{"formula": "rhombohedral Ni₃S₂", "case": "(101̄1) face, d_slab = 4.1 Å", "xc": "PBE", "average DOS within approximately ±0.2 eV of the Fermi level [states/eV per atom]": 0.750}